substrate-free HfO₂ film with a thickness of 6 cation layers, cut parallel to the (100) plane of the polar Pca21 crystal, polar axis [001], bare (1×2) slab, 1 Ba on Hf sites and 1 oxygen vacancy per 51 Å², dopants in the 2nd cation layer
functional: r2SCAN on r2SCAN+rVV10 geometries
remark: the same calculation in r2SCAN+rVV10 missed its lab check; includes a lasting rearrangement of the host
segregation energy of barium relative to its mid-film position, negative means favorable: -0.733 eV per Ba